DFT results

Q: What does rev-vdW-DF2 give for Y$_4$AsBi$_3$ (Cmmm)?
A: The mean density of states in a window of roughly ±0.4 eV centred on E$_F$ is 0.182 states/eV per atom.

Q: What does LDA give for TaNbW10 (P-1)?
A: The mean density of states in a window of roughly ±0.4 eV centred on E$_F$ is 0.414 states/eV per atom.

Q: What does r2SCAN give for TiAu$_2$ (I4/mmm)?
A: The mean density of states in a window of roughly ±0.4 eV centred on E$_F$ is 0.508 states/eV per atom, the spin polarization near E$_F$ is 42.86 %, the Γ-point frequency of the computational cell's topmost phonon branch is 243.4 cm^-1 and the max. atomic spin moment m$_s$ is 0.473 μ_B.

Q: What does r2SCAN give for WPt$_5$ (P4/mmm)?
A: The mean density of states in a window of roughly ±0.4 eV centred on E$_F$ is 1.074 states/eV per atom and the Γ-point frequency of the computational cell's topmost phonon branch is 187.9 cm^-1.

Task: estimate the r²SCAN+D3(BJ)+SOC result for ordered Al$_{0.25}$In$_{0.75}$Te$_2$ (Cm).
Answer: mean density of states in a window of roughly ±0.4 eV centred on E$_F$ 0.182 states/eV per atom

Q: What does LDA give for Ta$_4$NbVN$_6$ (P$\bar{6}$)?
A: The mean density of states in a window of roughly ±0.4 eV centred on E$_F$ is 0.201 states/eV per atom.

Q: What does PBEsol give for Y3AsS2 (P-3m1)?
A: The mean density of states in a window of roughly ±0.4 eV centred on E$_F$ is 0.365 states/eV per atom.

Task: estimate the r2SCAN result for NiCuZnAl (Cmm2).
Answer: mean density of states in a window of roughly ±0.4 eV centred on E$_F$ 0.349 states/eV per atom